Calculated properties

compound & space group & theory & static dielectric constant ε$_0$ \\
\hline
ScGa$_2$N$_3$ & Imm2 & PBEsol & 12 \\
MgY$_2$SnO$_6$ & R$\bar{3}$ & r²SCAN+D3(BJ) & 18 \\